Computed values

* Al (space group Fm-3m), under uniaxial strain perpendicular to (111), in-plane lattice parameters fixed: r2SCAN minimum phonon frequency over q-points commensurate with a small supercell at a tensile strain of 12% (excluding acoustic modes at Γ, imaginary given as negative) 2.48 THz, minimum phonon frequency over q-points commensurate with a small supercell at a tensile strain of 15% (excluding acoustic modes at Γ, imaginary given as negative) 1.72 THz